First-principles data

The recoil ejection of Si from the surface of bare Si(100), with buckled dimers (p(2×2)) (kick along the outward normal to the Si atom, which has 3 Si-Si bonds to the surface and is outermost, 1.18 nm² cell at 0 K) was studied in r²SCAN, where its mean length of its Si-Si bonds to the surface (before the kick) equals 2.37 Å.